Simulation summary

[derived from AMSET without the carriers' screening of phonons (r²SCAN's bands fitted to HSE06's, with spin-orbit coupling), and from the phonons' Boltzmann equation (r²SCAN+rVV10)] rhombohedral Sn3Co4YSb9 [R3], temperature: 300, bands: hse06, carriers: electrons, doping: 19: zT_max (n-type, 300 K, calculated κ_lat) = 0.71
[derived from AMSET without the carriers' screening of phonons (r²SCAN's bands fitted to HSE06's, with spin-orbit coupling), and from the phonons' Boltzmann equation (r²SCAN+rVV10)] CuCdAuSiTe4 [Pc]: zT_max (n-type, 300 K, calculated κ_lat) = 0.33